First-principles data

interstitial chlorine at the interface between C49-TiSi₂(021) and Si(110), 1.19×10¹⁴ per cm² / DFT (r2SCAN) (remark: another sort of site lies lower; an idealized interface; this method failed its lab check) / shift of the electron barrier (doped less clean): -0.12 eV